DFT results

When CHF₃/Si(100)-(2×1)-F (one F bonded to each dimer atom) (associative (non-dissociative) adsorption at 0.85 nm⁻²) is calculated with r2SCAN+rVV10, the shortest nonbonded distance from adsorbate C to surface F is 2.91 Å, the largest change in C-F bond length on adsorption is 0.027 Å and the largest change in C-H bond length on adsorption is -0.003 Å.
We ran r2SCAN+rVV10 on CF₂/α-cristobalite SiO₂(101) with 4.9 F nm⁻² (associative (non-dissociative) adsorption at 0.61 nm⁻²) (remark: at best metastable, as a reacted form is lower in r2SCAN+rVV10) and found that its shortest nonbonded distance from adsorbate C to surface F is 2.96 Å and its largest change in C-F bond length on adsorption is -0.005 Å.